Relaxed structures from a DFT study of Bi on Ge's site next to C on Ge's site in Ge (Fd-3m)

They can include metastable forms and reference structures, such as a clean host or a free molecule. Learned potentials proposed many of the starting structures, and made any amorphous part.

A periodic cell (BiCGe254, charge +1), relaxed in HSE06:
256
Lattice="-11.372 11.372 11.372 11.372 -11.372 11.372 11.372 11.372 -11.372" pbc="T T T"
Ge 9.95 12.781 -9.95
Ge 11.377 11.364 -8.529
Ge 7.19 12.653 -7.191
Ge 9.973 9.921 -7.114
Ge 5.689 8.519 -5.689
Ge 11.385 8.512 -5.685
Ge 8.563 11.323 -5.667
Bi 5.523 14.052 -5.523
Ge 12.78 4.275 -4.264
Ge 4.26 7.109 -4.26
Ge 9.916 7.137 -4.266
Ge 7.017 10.015 -4.27
C 4.153 12.684 -4.154
Ge 5.455 11.53 -3.001
Ge 3 13.984 -3
Ge 2.843 2.842 -2.843
Ge 14.207 2.846 -2.846
Ge 5.682 5.686 -2.845
Ge 11.349 5.704 -2.845
Ge 2.831 8.517 -2.831
Ge 8.475 8.579 -2.847
Ge 4.234 9.99 -1.461
Ge 1.461 12.763 -1.461
Ge 7.017 12.8 -1.486
Ge 4.27 15.547 -1.486
Ge 1.42 1.419 -1.42
Ge 7.118 1.421 -1.408
Ge 12.791 1.423 -1.423
Ge 4.264 4.263 -1.422
Ge 9.936 4.27 -1.429
Ge 15.63 4.266 -1.427
Ge 1.413 7.096 -1.413
Ge 7.097 7.117 -1.428
Ge 12.783 7.113 -1.425
Ge 9.935 9.958 -1.429
Ge 1.429 18.465 -1.429
Ge 8.475 11.376 -0.05
Ge 2.843 0 0.001
Ge 8.547 0.003 0.023
Ge -0.002 2.844 0.002
Ge 5.686 2.843 0.001
Ge 11.355 2.842 -0.013
Ge 17.053 2.838 -0.011
Ge 2.843 5.683 0.002
Ge 8.52 5.694 -0.006
Ge 14.207 5.686 -0.006
Ge -0.004 8.525 0.004
Ge 11.36 8.534 -0.005
Ge 5.68 8.565 -0.036
Ge 2.831 11.36 0.013
Ge 0.036 14.209 -0.036
Ge 5.689 14.218 0.01
Ge 2.847 17.005 -0.05
Ge 0.005 19.889 -0.005
Ge 7.113 -1.414 1.436
Ge 12.801 -1.414 1.437
Ge 4.265 1.42 1.422
Ge 15.637 1.422 1.415
Ge 1.422 4.261 1.424
Ge 7.105 4.268 1.418
Ge 12.764 4.271 1.399
Ge 18.473 4.258 1.409
Ge -1.425 7.104 1.425
Ge 4.262 7.129 1.4
Ge 9.941 7.113 1.416
Ge 15.624 7.107 1.422
Ge 1.413 9.942 1.433
Ge 7.097 9.957 1.412
Ge 12.783 9.954 1.416
Ge -1.4 12.791 1.4
Ge 4.26 12.789 1.42
Ge 9.916 12.795 1.392
Ge 1.428 15.626 1.412
Ge 4.266 18.446 1.392
Ge -1.416 18.47 1.416
Ge 1.425 21.313 1.416
Ge 9.98 1.423 1.455
Ge 5.685 0.003 2.849
Ge 17.039 -0.049 2.808
Ge 2.845 2.842 2.844
Ge 8.526 2.844 2.843
Ge 14.166 2.825 2.809
Ge -2.839 2.861 2.839
Ge 0.002 5.687 2.842
Ge 5.684 5.7 2.829
Ge 11.359 5.69 2.839
Ge -2.842 8.531 2.842
Ge 2.843 8.527 2.846
Ge 8.52 8.535 2.835
Ge -0.002 11.372 2.846
Ge 5.682 11.374 2.843
Ge 11.349 11.375 2.825
Ge -2.829 14.213 2.829
Ge 2.845 14.211 2.843
Ge 0.006 17.05 2.835
Ge -2.84 19.888 2.839
Ge 2.845 19.878 2.825
Ge 8.537 -2.837 2.852
Ge 14.219 -2.793 2.896
Ge 11.422 0.004 2.896
Ge 15.496 4.347 4.182
Ge 7.111 -4.261 4.267
Ge 12.8 -4.255 4.275
Ge 4.264 -1.435 4.254
Ge 9.96 -1.415 4.275
Ge 1.427 1.416 4.263
Ge 7.106 1.423 4.268
Ge -1.409 4.258 4.271
Ge 4.265 4.273 4.256
Ge 9.942 4.267 4.262
Ge -4.271 7.12 4.271
Ge 1.422 7.105 4.268
Ge 7.105 7.111 4.261
Ge 12.764 7.13 4.258
Ge -1.424 9.951 4.268
Ge 4.264 9.951 4.266
Ge 9.936 9.958 4.259
Ge -4.257 12.794 4.256
Ge 1.421 12.793 4.266
Ge 7.104 12.795 4.265
Ge -1.418 15.634 4.261
Ge 4.266 15.633 4.265
Ge -4.262 18.471 4.262
Ge 1.429 18.465 4.259
Ge 15.642 -1.357 4.354
Ge 12.858 1.428 4.354
Ge 8.543 -5.672 5.688
Ge 14.217 -5.686 5.69
Ge 5.686 -2.844 5.686
Ge 11.408 -2.807 5.692
Ge 2.846 -0.008 5.683
Ge 8.528 0.002 5.69
Ge 0.011 2.839 5.691
Ge 5.684 2.847 5.682
Ge 11.362 2.846 5.683
Ge -2.839 5.69 5.668
Ge 2.845 5.685 5.687
Ge 8.526 5.686 5.685
Ge 14.166 5.721 5.705
Ge -5.691 8.54 5.691
Ge -0.002 8.527 5.685
Ge 5.686 8.528 5.686
Ge 11.355 8.542 5.687
Ge -2.844 11.374 5.687
Ge 2.843 11.372 5.687
Ge 8.523 11.375 5.687
Ge -5.682 14.213 5.682
Ge -0.001 14.215 5.686
Ge 5.69 14.219 5.688
Ge -2.843 17.055 5.685
Ge 2.845 17.052 5.687
Ge 14.372 0.158 5.917
Ge 7.115 -7.099 7.107
Ge 12.794 -7.109 7.108
Ge 4.263 -4.265 7.107
Ge 9.972 -4.243 7.11
Ge 1.422 -1.424 7.106
Ge 7.105 -1.421 7.108
Ge 12.833 -1.382 7.138
Ge -1.415 1.422 7.107
Ge 4.264 1.423 7.106
Ge 9.952 1.417 7.112
Ge 12.858 4.175 7.102
Ge 1.427 4.266 7.113
Ge 7.107 4.261 7.106
Ge -7.107 7.114 7.107
Ge -1.422 7.107 7.12
Ge 4.265 7.107 7.109
Ge 9.98 7.074 7.106
Ge 1.42 9.949 7.11
Ge 7.118 9.937 7.108
Ge -4.263 9.956 7.113
Ge -7.106 12.793 7.106
Ge -1.422 12.795 7.109
Ge 4.266 12.795 7.108
Ge -4.268 15.636 7.106
Ge -4.182 4.347 7.248
Ge 5.685 -5.687 8.527
Ge 11.37 -5.689 8.529
Ge 2.842 -2.844 8.529
Ge 8.526 -2.845 8.529
Ge 0.001 -0.002 8.531
Ge 5.685 0 8.529
Ge 11.359 -0.012 8.541
Ge 2.846 2.846 8.537
Ge 8.529 2.839 8.527
Ge 11.422 5.633 8.525
Ge 0.005 5.686 8.537
Ge 5.685 5.68 8.526
Ge -8.531 8.531 8.531
Ge -2.843 8.535 8.537
Ge 2.843 8.528 8.53
Ge 8.547 8.506 8.527
Ge -5.683 11.375 8.537
Ge -0.001 11.372 8.53
Ge 5.689 11.364 8.526
Ge -2.849 14.214 8.526
Ge -2.809 2.825 8.578
Ge -5.705 5.721 8.578
Ge 9.948 -7.111 9.95
Ge 7.104 -4.267 9.95
Ge 9.96 4.254 9.944
Ge 7.113 7.093 9.943
Ge 4.266 9.948 9.949
Ge 9.956 9.941 9.947
Ge 7.109 12.788 9.945
Ge 4.262 -1.423 9.952
Ge 9.938 -1.43 9.959
Ge 1.422 1.423 9.953
Ge 7.105 1.421 9.95
Ge -1.399 4.271 9.98
Ge 4.264 4.275 9.964
Ge -4.258 7.13 9.98
Ge 1.425 7.113 9.96
Ge -7.106 9.952 9.953
Ge -1.416 9.954 9.96
Ge 8.53 -5.685 11.37
Ge 5.686 -2.845 11.374
Ge 2.842 0 11.373
Ge 8.526 0 11.374
Ge 0.013 2.842 11.389
Ge 5.686 2.843 11.373
Ge -2.839 5.69 11.385
Ge 2.845 5.704 11.395
Ge 8.537 5.677 11.366
Ge -5.687 8.542 11.389
Ge 0.005 8.534 11.384
Ge 5.685 8.512 11.359
Ge 2.841 11.37 11.371
Ge 8.529 11.364 11.366
Ge 7.104 -1.421 12.796
Ge 4.263 1.422 12.794
Ge -4.262 4.267 12.802
Ge 1.429 4.27 12.808
Ge 7.111 4.262 12.79
Ge -1.416 7.113 12.803
Ge 4.266 7.137 12.827
Ge 7.114 9.921 12.771
Ge 5.703 -5.682 14.211
Ge 2.835 -2.837 14.215
Ge 5.685 0.002 14.216
Ge -2.843 2.844 14.218
Ge 2.846 2.842 14.221
Ge -5.685 5.686 14.218
Ge 0.006 5.694 14.224
Ge 5.687 5.683 14.215
Ge 4.259 -1.416 15.635
Ge 1.408 1.421 15.626
Ge -1.418 4.268 15.639
Ge 4.266 4.264 15.64
Ge 2.835 0.003 17.055
Ge -0.001 2.843 17.058
Ge 1.419 -1.42 18.478
Ge -1.422 1.42 18.479
Ge -0.001 -0.001 19.901
Ge -2.844 2.842 19.899

A periodic cell (BiCGe254, net moment 1 μB), relaxed in HSE06:
256
Lattice="-11.372 11.372 11.372 11.372 -11.372 11.372 11.372 11.372 -11.372" pbc="T T T"
Ge 8.537 8.541 -8.536
Ge 7.17 12.806 -7.171
Ge 7.113 7.116 -7.114
Ge 9.957 9.963 -7.12
Ge 8.528 5.689 -5.689
Ge 5.692 8.532 -5.689
Ge 11.373 8.536 -5.692
Ge 8.537 11.38 -5.698
Ge 5.724 14.215 -5.722
Ge 7.106 4.266 -4.264
Ge 12.792 4.26 -4.262
Ge 4.271 7.109 -4.266
Ge 9.95 7.112 -4.269
Ge 15.627 7.111 -4.267
Ge 12.79 9.946 -4.256
Ge 7.113 9.958 -4.273
Ge 4.29 12.796 -4.287
Ge 2.857 14.213 -2.856
Ge 8.528 2.845 -2.841
Ge 5.689 5.687 -2.843
Ge 11.372 5.689 -2.846
Ge 17.04 5.689 -2.846
Ge 2.86 8.538 -2.842
Ge 8.528 8.532 -2.846
Ge 14.211 8.528 -2.837
Ge 5.695 11.376 -2.847
Ge 2.758 2.849 -2.736
Ge 7.105 1.424 -1.419
Ge 4.269 4.265 -1.422
Ge 9.951 4.268 -1.424
Ge 15.632 4.261 -1.418
Ge 1.44 7.116 -1.425
Ge 7.106 7.107 -1.423
Ge 12.792 7.106 -1.417
Ge 9.949 9.949 -1.42
Ge 4.274 9.957 -1.423
Ge 1.429 12.794 -1.426
Ge 7.111 12.794 -1.422
Ge 4.266 15.635 -1.423
Ge 1.419 18.481 -1.419
Ge 1.306 1.537 -1.136
Ge 2.842 0.001 0.038
Ge 8.531 0.002 -0.003
Ge 14.218 0 -0.001
Ge 20.008 0.085 -0.006
Ge 5.682 2.837 0.006
Ge 11.374 2.848 -0.004
Ge 17.065 2.846 -0.003
Ge 2.758 5.579 -0.006
Ge 8.528 5.684 -0.001
Ge 14.214 5.687 0.006
Ge 5.65 8.491 0
Ge 11.371 8.529 0.003
Ge 2.843 11.369 -0.001
Ge 8.516 11.358 0.002
Ge 5.686 14.212 -0.001
Ge 2.841 17.056 -0.003
Ge 0.006 19.904 0.006
C 0.268 2.575 0.268
Ge -1.136 1.537 1.306
Ge 1.306 3.979 1.306
Ge 1.442 -1.444 1.443
Ge 12.796 -1.42 1.421
Ge 18.542 -1.358 1.41
Ge 4.287 1.401 1.443
Ge 9.951 1.428 1.415
Ge 15.642 1.425 1.418
Ge 7.105 4.263 1.42
Ge 12.792 4.27 1.43
Ge 18.47 4.268 1.441
Ge 4.201 7.045 1.41
Ge -1.425 7.117 1.441
Ge 9.95 7.104 1.421
Ge 1.417 9.945 1.418
Ge 7.085 9.925 1.419
Ge -1.427 12.794 1.43
Ge 4.263 12.791 1.421
Ge 9.945 12.785 1.421
Ge 1.415 15.636 1.415
Ge 7.109 15.632 1.421
Ge -1.42 18.481 1.42
Ge 4.268 18.472 1.419
Ge 14.224 -2.838 2.842
Ge 0.037 0.001 2.842
Ge 11.374 0.009 2.834
Ge 17.076 0.01 2.833
Ge -2.736 2.849 2.758
Ge 2.842 2.806 2.842
Ge 8.531 2.846 2.841
Ge 14.218 2.845 2.844
Ge -0.007 5.579 2.758
Ge 5.673 5.678 2.836
Ge 2.833 8.511 2.833
Ge 8.525 8.519 2.839
Ge -0.002 11.369 2.844
Ge 5.681 11.363 2.842
Ge 2.834 14.213 2.834
Ge 8.528 14.209 2.842
Ge -0.003 17.056 2.841
Ge 5.686 17.052 2.839
Ge 5.707 -0.013 2.856
Ge 11.374 5.699 2.857
Ge 17.048 5.685 2.861
Ge -2.842 8.538 2.861
Ge -2.856 14.213 2.857
Ge 2.855 19.879 2.856
Ge 1.409 7.045 4.201
Ge 12.8 -4.263 4.264
Ge 4.27 -1.427 4.27
Ge 9.952 -1.409 4.252
Ge 15.65 -1.415 4.258
Ge 1.442 1.401 4.287
Ge 7.115 1.424 4.269
Ge 12.796 1.422 4.263
Ge -1.422 4.265 4.27
Ge 4.252 4.258 4.252
Ge 9.952 4.266 4.266
Ge 15.63 4.266 4.275
Ge -4.267 7.109 4.272
Ge 7.098 7.101 4.258
Ge 12.791 7.13 4.29
Ge 4.257 9.937 4.258
Ge 9.948 9.941 4.259
Ge -1.424 9.957 4.275
Ge -4.287 12.796 4.29
Ge 1.42 12.79 4.263
Ge 7.106 12.787 4.264
Ge -1.423 15.635 4.266
Ge 4.251 15.635 4.252
Ge 1.418 18.472 4.269
Ge 5.689 -2.846 5.689
Ge 11.376 -2.825 5.669
Ge 2.855 -0.013 5.708
Ge 8.534 0.004 5.687
Ge 14.224 0.002 5.681
Ge 0.006 2.837 5.683
Ge 5.679 2.842 5.68
Ge 11.374 2.844 5.686
Ge -2.844 5.687 5.69
Ge 2.835 5.678 5.674
Ge 8.526 5.686 5.683
Ge 14.211 5.69 5.696
Ge -5.69 8.532 5.692
Ge -0.001 8.491 5.65
Ge 5.682 8.523 5.683
Ge 11.371 8.565 5.724
Ge -2.848 11.376 5.696
Ge 2.841 11.363 5.681
Ge 8.53 11.355 5.677
Ge -5.722 14.215 5.724
Ge -0.001 14.212 5.686
Ge 5.668 14.211 5.669
Ge 2.839 17.052 5.687
Ge 9.928 -4.232 7.075
Ge 7.104 -1.412 7.105
Ge 12.8 -1.421 7.107
Ge -1.42 1.424 7.106
Ge 4.269 1.424 7.116
Ge 9.954 1.423 7.11
Ge -4.265 4.266 7.107
Ge 1.419 4.263 7.106
Ge 7.103 4.265 7.103
Ge 12.793 4.265 7.112
Ge -7.115 7.116 7.114
Ge -1.423 7.107 7.107
Ge 4.257 7.101 7.099
Ge 9.949 7.109 7.108
Ge 1.419 9.925 7.085
Ge 7.105 9.944 7.106
Ge -4.274 9.958 7.114
Ge -1.422 12.794 7.112
Ge 4.264 12.787 7.107
Ge 9.947 12.775 7.099
Ge 7.075 15.659 7.075
Ge -7.171 12.806 7.17
Ge 11.43 -5.595 8.438
Ge 8.438 14.157 8.438
Ge 8.526 -2.825 8.526
Ge -0.003 0.002 8.532
Ge 5.686 0.004 8.535
Ge 11.378 0.001 8.528
Ge -2.841 2.845 8.529
Ge 2.841 2.846 8.532
Ge 8.526 2.843 8.526
Ge -5.69 5.689 8.529
Ge -0.002 5.684 8.529
Ge 5.682 5.686 8.526
Ge 11.37 5.686 8.531
Ge -8.537 8.541 8.537
Ge -2.846 8.532 8.529
Ge 2.839 8.519 8.525
Ge 8.528 8.525 8.529
Ge -5.699 11.379 8.537
Ge 0.002 11.358 8.516
Ge 5.676 11.355 8.53
Ge 2.842 14.209 8.528
Ge 7.075 -4.232 9.928
Ge 9.947 4.264 9.948
Ge 7.107 7.109 9.949
Ge -1.42 9.949 9.949
Ge 4.258 9.941 9.949
Ge 1.42 12.785 9.946
Ge 7.098 12.775 9.947
Ge 4.251 -1.409 9.952
Ge 9.953 -1.417 9.954
Ge 1.415 1.428 9.951
Ge 7.109 1.423 9.955
Ge -1.425 4.268 9.951
Ge 4.266 4.266 9.952
Ge -4.269 7.112 9.951
Ge 1.421 7.104 9.95
Ge 9.95 9.946 9.95
Ge -7.12 9.963 9.958
Bi 10.139 -7.296 10.14
Ge 8.437 -5.594 11.43
Ge 11.368 -2.85 11.369
Ge 5.668 -2.825 11.376
Ge 2.834 0.009 11.374
Ge 8.528 0.001 11.378
Ge -0.005 2.848 11.374
Ge 5.686 2.844 11.375
Ge 11.367 2.841 11.368
Ge -2.846 5.689 11.372
Ge 2.857 5.699 11.374
Ge 8.53 5.687 11.371
Ge -5.693 8.536 11.373
Ge 0.003 8.529 11.371
Ge 5.724 8.565 11.372
Ge 4.264 -4.263 12.8
Ge 1.42 -1.42 12.797
Ge 7.106 -1.421 12.8
Ge 4.263 1.422 12.797
Ge 1.429 4.27 12.793
Ge 7.111 4.265 12.793
Ge -1.418 7.106 12.793
Ge 4.29 7.13 12.791
Ge -4.257 9.946 12.791
Ge 2.841 -2.838 14.224
Ge -0.002 0 14.218
Ge 5.681 0.002 14.224
Ge 2.843 2.845 14.218
Ge 0.006 5.687 14.214
Ge 5.695 5.69 14.211
Ge -2.837 8.528 14.211
Ge 1.418 1.425 15.642
Ge -1.419 4.261 15.632
Ge 4.274 4.266 15.631
Ge -4.268 7.111 15.627
Ge 4.257 -1.415 15.651
Ge -2.846 5.689 17.04
Ge 2.86 5.685 17.049
Ge 2.833 0.01 17.076
Ge -0.004 2.846 17.066
Ge 1.409 -1.358 18.542
Ge 1.44 4.268 18.471
Ge -0.007 0.085 20.008

A periodic cell (BiCGe254, charge -1), relaxed in HSE06:
256
Lattice="-11.372 11.372 11.372 11.372 -11.372 11.372 11.372 11.372 -11.372" pbc="T T T"
Ge 8.536 8.544 -8.535
Ge 7.18 12.812 -7.181
Ge 9.959 9.944 -7.101
Ge 8.527 5.689 -5.689
Ge 5.69 8.532 -5.688
Ge 11.372 8.522 -5.679
Ge 8.536 11.378 -5.7
Ge 5.729 14.212 -5.726
Ge 7.104 4.266 -4.264
Ge 4.27 7.109 -4.265
Ge 9.95 7.103 -4.26
Ge 15.622 7.113 -4.27
Ge 12.79 9.946 -4.255
Ge 7.112 9.959 -4.274
Ge 4.291 12.796 -4.289
Ge 17.037 5.695 -2.852
Ge 2.858 14.213 -2.857
Ge 8.527 2.844 -2.841
Ge 5.687 5.684 -2.841
Ge 11.372 5.683 -2.84
Ge 2.853 8.53 -2.838
Ge 8.527 8.532 -2.845
Ge 14.209 8.531 -2.836
Ge 5.692 11.373 -2.845
Ge 2.738 2.847 -2.721
Ge 7.102 1.424 -1.42
Ge 4.262 4.266 -1.422
Ge 9.95 4.265 -1.421
Ge 15.636 4.263 -1.419
Ge 7.104 7.107 -1.423
Ge 12.793 7.105 -1.416
Ge 9.948 9.95 -1.42
Ge 4.27 9.951 -1.423
Ge 1.43 12.793 -1.428
Ge 7.11 12.793 -1.423
Ge 4.265 15.636 -1.424
Ge 1.419 18.486 -1.42
Ge 1.32 1.523 -1.081
Ge 2.864 -0.02 0.031
Ge 8.53 0.003 -0.005
Ge 14.222 0.002 -0.002
Ge 20.023 0.106 -0.004
Ge 5.676 2.836 0.007
Ge 11.375 2.848 -0.005
Ge 17.075 2.849 -0.006
Ge 2.738 5.564 -0.004
Ge 8.527 5.685 0
Ge 14.217 5.688 0.006
Ge 5.646 8.486 0.003
Ge 11.371 8.53 0.004
Ge 2.842 11.366 -0.002
Ge 8.515 11.357 0.003
Ge 5.686 14.212 -0.001
Ge 2.84 17.057 -0.005
Ge 0.007 19.911 0.007
C 0.411 2.433 0.411
Ge -1.08 1.523 1.32
Ge 1.32 3.924 1.32
Ge 1.446 -1.439 1.446
Ge 12.798 -1.418 1.419
Ge 18.552 -1.347 1.403
Ge 4.282 1.397 1.446
Ge 9.951 1.431 1.413
Ge 15.648 1.429 1.414
Ge 7.102 4.263 1.419
Ge 12.794 4.271 1.43
Ge 4.191 7.035 1.403
Ge 9.949 7.105 1.422
Ge 1.414 9.94 1.414
Ge 7.083 9.924 1.419
Ge -1.428 12.793 1.43
Ge 4.262 12.789 1.419
Ge 9.944 12.786 1.422
Ge 1.413 15.637 1.413
Ge 7.11 15.631 1.421
Ge -1.42 18.486 1.419
Ge 4.269 18.471 1.418
Ge -2.721 2.847 2.738
Ge -0.004 5.564 2.738
Ge 14.224 -2.837 2.842
Ge 11.374 0.014 2.829
Ge 17.08 0.013 2.83
Ge 8.53 2.848 2.84
Ge 14.222 2.845 2.842
Ge 5.672 5.679 2.837
Ge 2.83 8.507 2.83
Ge 8.527 8.523 2.842
Ge -0.002 11.366 2.842
Ge 5.68 11.363 2.842
Ge 2.829 14.213 2.829
Ge 8.528 14.21 2.845
Ge -0.005 17.057 2.84
Ge 5.684 17.052 2.837
Ge 0.031 -0.02 2.864
Ge 5.709 -0.011 2.854
Ge 2.864 2.813 2.864
Ge 11.375 5.701 2.858
Ge 17.058 5.682 2.853
Ge -2.838 8.53 2.853
Ge -2.857 14.213 2.858
Ge 2.854 19.878 2.854
Ge 9.953 -1.401 4.244
Ge 1.403 7.035 4.191
Ge 4.244 15.634 4.244
Ge 12.801 -4.262 4.266
Ge 18.484 -4.255 4.256
Ge 4.269 -1.426 4.269
Ge 15.653 -1.412 4.256
Ge 1.446 1.397 4.282
Ge 7.117 1.426 4.269
Ge 12.798 1.424 4.262
Ge -1.422 4.266 4.262
Ge 4.271 4.256 4.271
Ge 9.952 4.267 4.265
Ge 15.636 4.267 4.271
Ge -4.265 7.109 4.27
Ge 7.098 7.103 4.256
Ge 12.791 7.133 4.291
Ge 4.256 9.934 4.256
Ge 9.949 9.945 4.264
Ge -1.423 9.951 4.271
Ge -4.29 12.796 4.291
Ge 1.419 12.789 4.262
Ge 7.105 12.786 4.266
Ge -1.424 15.636 4.265
Ge 1.417 18.471 4.269
Ge 0.003 8.486 5.646
Ge 5.687 -2.844 5.687
Ge 11.373 -2.815 5.658
Ge 2.854 -0.011 5.709
Ge 8.536 0.007 5.684
Ge 14.224 0.001 5.681
Ge 0.007 2.836 5.676
Ge 5.693 2.844 5.693
Ge 11.376 2.845 5.686
Ge -2.841 5.685 5.687
Ge 2.837 5.68 5.672
Ge 8.527 5.688 5.683
Ge 14.214 5.689 5.692
Ge -5.688 8.532 5.69
Ge 5.684 8.525 5.684
Ge 11.375 8.569 5.729
Ge -2.845 11.373 5.692
Ge 2.842 11.363 5.681
Ge 8.534 11.362 5.686
Ge -5.726 14.212 5.729
Ge -0.001 14.212 5.686
Ge 5.658 14.215 5.658
Ge 2.837 17.052 5.684
Ge 12.795 -7.09 7.114
Ge 9.926 -4.216 7.059
Ge 7.102 -1.407 7.102
Ge 12.801 -1.423 7.105
Ge -1.42 1.424 7.102
Ge 4.269 1.426 7.117
Ge 9.956 1.422 7.11
Ge -4.264 4.266 7.104
Ge 1.419 4.263 7.102
Ge 7.112 4.266 7.112
Ge 12.794 4.266 7.11
Ge -1.423 7.107 7.104
Ge 4.256 7.103 7.098
Ge 9.949 7.111 7.108
Ge 1.419 9.924 7.083
Ge 7.107 9.946 7.107
Ge -4.274 9.959 7.112
Ge -1.423 12.793 7.11
Ge 4.266 12.786 7.105
Ge 9.933 12.792 7.114
Ge 1.421 15.631 7.11
Ge 7.059 15.661 7.059
Ge -7.181 12.812 7.18
Ge 11.381 -5.59 8.433
Ge 8.433 14.207 8.433
Ge 8.52 -2.821 8.52
Ge -0.005 0.003 8.53
Ge 5.684 0.007 8.536
Ge 11.378 -0.001 8.528
Ge -2.841 2.844 8.527
Ge 2.84 2.848 8.53
Ge 8.532 2.843 8.532
Ge -5.689 5.689 8.527
Ge -0.001 5.684 8.527
Ge 5.683 5.688 8.527
Ge 11.371 5.688 8.531
Ge -8.535 8.544 8.536
Ge -2.845 8.532 8.527
Ge 2.842 8.523 8.527
Ge 8.531 8.528 8.531
Ge -5.7 11.378 8.536
Ge 0.003 11.357 8.515
Ge 5.686 11.362 8.534
Ge 2.845 14.21 8.528
Ge 12.795 -4.27 9.933
Ge 7.059 -4.215 9.926
Ge -1.422 4.265 9.95
Ge -4.26 7.103 9.95
Ge 1.422 7.105 9.949
Ge 7.108 7.111 9.949
Ge -1.42 9.95 9.948
Ge 4.264 9.945 9.949
Ge 9.95 9.953 9.95
Ge 1.422 12.786 9.944
Ge 7.114 12.792 9.933
Ge 4.244 -1.401 9.953
Ge 9.953 -1.42 9.953
Ge 1.412 1.431 9.951
Ge 7.11 1.422 9.956
Ge 4.265 4.267 9.952
Ge 9.95 4.266 9.951
Ge -7.101 9.944 9.959
Bi 10.15 -7.306 10.15
Ge 8.433 -5.589 11.381
Ge 11.366 -2.86 11.366
Ge 5.658 -2.815 11.373
Ge 2.829 0.014 11.374
Ge 8.528 -0.001 11.378
Ge -0.005 2.848 11.375
Ge 5.686 2.845 11.376
Ge 11.367 2.84 11.367
Ge -2.84 5.683 11.372
Ge 2.858 5.701 11.375
Ge 8.531 5.688 11.372
Ge -5.679 8.522 11.372
Ge 0.004 8.53 11.371
Ge 5.729 8.569 11.375
Ge 7.114 -7.09 12.795
Ge 4.266 -4.262 12.801
Ge 9.933 -4.27 12.795
Ge 1.419 -1.418 12.799
Ge 7.105 -1.423 12.801
Ge 4.262 1.424 12.799
Ge 1.43 4.271 12.794
Ge 7.11 4.266 12.794
Ge -1.416 7.105 12.793
Ge 4.291 7.133 12.791
Ge -4.255 9.946 12.79
Ge 2.842 -2.837 14.224
Ge -0.002 0.002 14.222
Ge 5.681 0.001 14.224
Ge 2.842 2.845 14.222
Ge 0.006 5.688 14.217
Ge 5.692 5.689 14.214
Ge -2.836 8.531 14.209
Ge 1.414 1.429 15.648
Ge -1.419 4.263 15.636
Ge 4.27 4.267 15.636
Ge -4.27 7.113 15.622
Ge 4.256 -1.412 15.653
Ge -2.852 5.695 17.037
Ge 2.83 0.013 17.08
Ge -0.006 2.849 17.075
Ge 2.853 5.682 17.058
Ge 4.256 -4.255 18.484
Ge 1.403 -1.348 18.552
Ge -0.004 0.105 20.023
